crystal & system & method & remark & average length of the bonds undergoing the stretching vibration [angstrom] \\
\hline
amorphous SiO$_2$ surface model (OH coverage = 4.1 nm⁻²) & band of the Si-O stretch of OH bonded to Hf and Si (mixed with the motion of the slab's own bonds; one mode per cell) at the reacting site before the step O-H* + (O)2HfCl2* → (O)3HfCl* + HCl (earlier: HfCl4 binds at O-H and loses Cl as HCl, then the grafted group loses Cl as HCl to another O-H), 1.5 nm² surface cell & rev-vdW-DF2 & one small patch, and a learned potential made the glass & 1.696 \\
hydrogen-terminated silicon (111) with one hydrogen atom on every surface atom & band of the C-H stretch of CH2 bonded to C and N (the lower in wavenumber of 2 such; 3 modes per cell) at the reacting site after the step Si-H* + Hf(NEtMe)4 → Si-Hf(NEtMe)3* + HNEtMe, 1.2 nm² surface cell & rev-vdW-DF2 & the product may have lower forms & 1.111 \\